Simulation summary

formula	symmetry	functional	formation energy [eV/atom]
Zr4CdAl3C5Bi2	P-6m2, hexagonal	DFT-r2SCAN	-0.57